Au2V2Ta [I4/mmm, no. 139] by r2SCAN -> abs. cross section per particle volume (small sphere in water, 400–700 nm) 11 μm²/μm³, abs. cross section per particle volume (small sphere in water, 700–1350 nm) 4.2 μm²/μm³